{"compound": "Pt2YMgSi2", "space_group": "P-3m1, no. 164", "method": "LDA", "density of states within about 0.2 eV of the Fermi level [states/eV per atom]": 0.411}
{"compound": "Ta2P3", "space_group": "P-6m2, no. 187", "system": "same cell size and shape as Mo2P3", "method": "PBEsol", "density of states within about 0.2 eV of the Fermi level [states/eV per atom]": 0.524}